Crystal; Symmetry; Case; Method; Remark; Density of states within about 0.2 eV of the Fermi energy [states/eV per atom]
hexagonal GeSb2Te4; R-3m, No. 166; (10-11)-oriented surface, t_film = 11.2 Å; DFT-PBE; -; 0.415
TiNiSi2; Pmn21, No. 31; (100)-oriented surface, t_film = 9.5 Å; DFT-PBEsol; -; 0.481
NiAg3; Pm-3m; (111) surface, 6.8 Å film; WC; doubtful; 0.515
Sc3Pb; I4/mmm, No. 139; (100)-oriented surface, t_film = 4.3 Å; DFT-PBE; -; 2.059
TiPtSi2; Pmc21, No. 26; (010)-oriented surface, t_film = 9.4 Å; DFT-PBE; -; 0.572
Ti2PbBiO6; R3, No. 146; sheet, thickness of 2 layers; DFT-r2SCAN; -; 0.138
NiAuSn8; C222, No. 21; (010)-oriented surface, t_film = 11.6 Å; DFT-r2SCAN; doubtful; 0.433
Ta2NbN3; -; (10-10) film, about 9 Å thick (on the ordered crystal's own axes), with C for the outermost N; DFT (LDA); -; 0.424